{"compound": "wurtzite aluminum nitride", "space_group": "#186", "system": "C_N-Ti_Al complex, charge -1, spin 1/2, about Cs symmetry, nucleus: Al with 4 N at 1.85 to 1.90 Å, 3.14 Å from the atom with the most spin, mean of 2 alike", "method": "DD-PBE0 on HSE06 geometries", "remark": "the isotropic part lacks core polarization", "isotropic ²⁷Al hyperfine coupling a [MHz]": 8.86, "axial ²⁷Al hyperfine coupling b (A∥ = a + 2b) [MHz]": 0.76}
{"compound": "alpha-Al2O3", "space_group": "R-3c", "system": "Ga on Al's site next to N on O's site, charge 0, spin 1/2, about C1 symmetry, nucleus: Al with 5 O at 1.86 to 2.00 Å and 1 N at 1.89 Å, 1.89 Å from the atom with the most spin", "method": "HSE06 hybrid DFT", "remark": "the isotropic part lacks core polarization", "isotropic ²⁷Al hyperfine coupling a [MHz]": -22.0, "axial ²⁷Al hyperfine coupling b (A∥ = a + 2b) [MHz]": 1.47}